DFT results

* KHSe (Cc): DFT (PBEsol) median energy of the optical transitions 7.027 eV
* CaMoO4 (P4/nbm): DFT (PBEsol) median energy of the optical transitions 7.039 eV